Computed values

[r²SCAN] Ti3CuAl2N (Fd-3m): shear modulus = 126 GPa, Young's modulus = 300 GPa
[PBEsol, with the gap widened to HSE06's] La2Sr2O5 (Cmce): electronic permittivity with the gap widened to HSE06's = 4.0, static permittivity with the gap widened to HSE06's = 35.7